Crystal, Symmetry, System, Functional, Ta displacement from the ideal lattice site [Å]
wurtzite InN, #186, "Ta at the In position, charge state +2", r2SCAN, 0.00